Computed values

formula & space group & functional & result \\
\hline
Hf2(CN2)N2 & P-3m1, no. 164 & DFT-r2SCAN & linear strain along a (%) per 1% increase in volume 0.37; Δc/c0 in percent at a ΔV/V0 of 1% 0.26 \\
silicon dioxide & Cmc2_1, no. 36 & DFT-r2SCAN & linear strain along a (%) per 1% increase in volume 0.12; percentage b-axis strain at 1% volumetric strain 0.39; Δc/c0 in percent at a ΔV/V0 of 1% 0.49 \\
InSnF3 & Cm, no. 8 & r2SCAN+rVV10 & linear strain along a (%) per 1% increase in volume 0.40; percentage b-axis strain at 1% volumetric strain 0.31; Δc/c0 in percent at a ΔV/V0 of 1% 0.15 \\
LaScGe & I4/mmm, no. 139 & DFT-r2SCAN & linear strain along a (%) per 1% increase in volume 0.33; Δc/c0 in percent at a ΔV/V0 of 1% 0.34 \\
La3Si6N11 & P4bm & DFT-r2SCAN & linear strain along a (%) per 1% increase in volume 0.29; Δc/c0 in percent at a ΔV/V0 of 1% 0.42 \\
gamma-tantalum oxynitride & - & DFT-r2SCAN & linear strain along a (%) per 1% increase in volume 0.37; percentage b-axis strain at 1% volumetric strain 0.31; Δc/c0 in percent at a ΔV/V0 of 1% 0.30 \\
BaPr2NiO5 & Immm, no. 71 & r2SCAN+U & linear strain along a (%) per 1% increase in volume 0.30; percentage b-axis strain at 1% volumetric strain 0.38; Δc/c0 in percent at a ΔV/V0 of 1% 0.32 \\
Ba5P4 & Cmce, no. 64 & r2SCAN+rVV10 & linear strain along a (%) per 1% increase in volume 0.34; percentage b-axis strain at 1% volumetric strain 0.33; Δc/c0 in percent at a ΔV/V0 of 1% 0.34 \\
Ba3Sr9Al4O16F4 & P422, no. 89 & DFT-r2SCAN & linear strain along a (%) per 1% increase in volume 0.37; Δc/c0 in percent at a ΔV/V0 of 1% 0.25 \\
Sc2Ni2Sn & P4/mbm, no. 127 & DFT-r2SCAN & linear strain along a (%) per 1% increase in volume 0.27; Δc/c0 in percent at a ΔV/V0 of 1% 0.45 \\
V2WO6 & P4_2/mnm, no. 136 & r2SCAN+U & linear strain along a (%) per 1% increase in volume 0.34; Δc/c0 in percent at a ΔV/V0 of 1% 0.32 \\
NiAs-type nickel(II) selenide & - & DFT-r2SCAN & linear strain along a (%) per 1% increase in volume 0.28; Δc/c0 in percent at a ΔV/V0 of 1% 0.45 \\
rhodium silicide & P2_1/c, no. 14 & DFT-r2SCAN & linear strain along a (%) per 1% increase in volume 0.19; percentage b-axis strain at 1% volumetric strain 0.08; Δc/c0 in percent at a ΔV/V0 of 1% 0.49 \\
ZnTa2O6 & Pbcn & DFT-r2SCAN & linear strain along a (%) per 1% increase in volume 0.35; percentage b-axis strain at 1% volumetric strain 0.42; Δc/c0 in percent at a ΔV/V0 of 1% 0.23 \\
Sr3ScRhO6 & R-3c & DFT-r2SCAN & linear strain along a (%) per 1% increase in volume 0.36; Δc/c0 in percent at a ΔV/V0 of 1% 0.27 \\
Ba2Ti5O9 & Pmm2 & r2SCAN+U & linear strain along a (%) per 1% increase in volume 0.29; percentage b-axis strain at 1% volumetric strain 0.32; Δc/c0 in percent at a ΔV/V0 of 1% 0.39 \\